Simulation summary

wurtzite GaN (space group P63mc), Li on Ga's site, charge +1, spin 3/2, about Cs symmetry, nucleus: N with 3 Ga at 1.91 to 1.92 Å and 1 Li at 1.95 Å, 3.35 Å from the atom with the most spin / r²SCAN on HSE06 geometries (remark: a lower, rearranged state exists; the ground state is unsure; in a test radical the isotropic part was over 25% off the all-electron value) / isotropic ¹⁴N hfcc 4.42 MHz / ¹⁴N dipolar HFCC A_dip (A∥ = A_iso + 2A_dip) 2.43 MHz
beta-silicon nitride, germanium atom occupying a silicon lattice site complexed with oxygen in an interstitial position, charge -1, spin 1/2, about C1 symmetry, nucleus: N with 3 Si at 1.73 to 1.75 Å, 4.88 Å from the atom with the most spin / DD-PBE0 on HSE06 geometries (remark: this charge is never the stable one) / isotropic ¹⁴N hfcc 1.12 MHz / ¹⁴N dipolar HFCC A_dip (A∥ = A_iso + 2A_dip) 0.46 MHz / ¹⁴N nuclear quadrupole coupling constant -2.50 MHz / local spin population from Voronoi analysis 0.007 electrons
wurtzite aluminum nitride (space group P63mc, #186), carbon atom occupying an aluminum lattice site, charge 0, spin 1/2, about Cs symmetry, nucleus: N with 1 C at 1.48 Å and 3 Al at 1.94 to 2.03 Å, 1.48 Å from the atom with the most spin / HSE06 / isotropic ¹⁴N hfcc -3.52 MHz / ¹⁴N dipolar HFCC A_dip (A∥ = A_iso + 2A_dip) 1.91 MHz / ¹⁴N nuclear quadrupole coupling constant 3.23 MHz / η 0.22 / local spin population from Voronoi analysis 0.029 electrons / s-projected spin magnetization within the atom's PAW sphere -0.002 electrons
alpha-alumina (space group R-3c, #167), nitrogen atom occupying an oxygen lattice site complexed with a nitrogen atom occupying an oxygen lattice site, charge +1, spin 1/2, about C1 symmetry, nucleus: N with 1 N at 1.42 Å and 3 Al at 1.86 to 2.01 Å, part of the defect, 1.42 Å from the atom with the most spin / HSE06 / isotropic ¹⁴N hfcc 4.32 MHz / ¹⁴N dipolar HFCC A_dip (A∥ = A_iso + 2A_dip) 14.2 MHz / local spin population from Voronoi analysis 0.253 electrons / s-projected spin magnetization within the atom's PAW sphere 0.005 electrons / p-projected spin magnetization within the atom's PAW sphere 0.167 electrons
Si2N2O (disilicon dinitride oxide) (space group Cmc21, #36), silicon vacancy, charge -3, spin 1/2, about C1 symmetry, nucleus: N with 2 Si at 1.63 to 1.64 Å, 2.77 Å from the atom with the most spin / PBEsol on HSE06 geometries / isotropic ¹⁴N hfcc 34.0 MHz / ¹⁴N dipolar HFCC A_dip (A∥ = A_iso + 2A_dip) 11.2 MHz / ¹⁴N nuclear quadrupole coupling constant -1.51 MHz / local spin population from Voronoi analysis 0.243 electrons
hexagonal boron nitride, nitrogen vacancy complexed with hydrogen in an interstitial position, at the measured lattice, charge +1, spin 1/2, about Cs symmetry, nucleus: N with 3 B at 1.39 to 1.47 Å, 1.39 Å from the atom with the most spin, mean of 2 alike / HSE06 (remark: this charge is never the stable one) / isotropic ¹⁴N hfcc 9.52 MHz / ¹⁴N dipolar HFCC A_dip (A∥ = A_iso + 2A_dip) 2.04 MHz / ¹⁴N nuclear quadrupole coupling constant 0.43 MHz / η 0.70 / local spin population from Voronoi analysis 0.025 electrons / s-projected spin magnetization within the atom's PAW sphere 0.003 electrons
4H-silicon carbide, nitrogen atom occupying a carbon lattice site complexed with hydrogen in an interstitial position, 4H polytype, charge +1, spin 1/2, on the quasi-cubic site of C, about Cs symmetry, nucleus: N with 4 Si at 1.89 to 1.92 Å, part of the defect, 2.3 Å from the atom with the most spin / DD-PBE0 on HSE06 geometries (remark: this charge is never the stable one) / isotropic ¹⁴N hfcc 7.54 MHz / ¹⁴N dipolar HFCC A_dip (A∥ = A_iso + 2A_dip) 1.19 MHz / ¹⁴N nuclear quadrupole coupling constant -0.12 MHz / local spin population from Voronoi analysis 0.021 electrons
beta-gallium oxide, nitrogen atom occupying an oxygen lattice site, charge +2, spin 1/2, on the O site with 3 Ga at a mean 1.91 Å, about C1 symmetry, nucleus: N with 1 O at 1.35 Å and 2 Ga at 1.95 to 2.10 Å, part of the defect and with the most spin / HSE06 / isotropic ¹⁴N hfcc 33.4 MHz / ¹⁴N dipolar HFCC A_dip (A∥ = A_iso + 2A_dip) 36.3 MHz / ¹⁴N nuclear quadrupole coupling constant -5.15 MHz / η 0.83 / local spin population from Voronoi analysis 0.691 electrons / s-projected spin magnetization within the atom's PAW sphere 0.020 electrons